Computed values

Crystal & System & Theory & q$_{IAO}$(Ga) [e] & Intrinsic atomic orbital charge on the L-glutamate ligand [e] & Average IAO charge per water ligand [e] & Most positive H atomic charge (IAO) [e] \\
\hline
aqueous [Ga(C5H7NO4)(H2O)3]⁺ & octahedral, singlet, ligand bound by 1 amine N and 2 carboxyl O; ligand, in any protonation state: L-glutamate & ωB97M-V/SMD//B3LYP-D4 with no outer waters & 1.32 & -1.02 & 0.23 & 0.451 \\